[r2SCAN] CaCdTe4Zn2 [R3m, rhombohedral]: lowest optical phonon frequency at Γ (imaginary shown as negative) = 15.22 cm⁻¹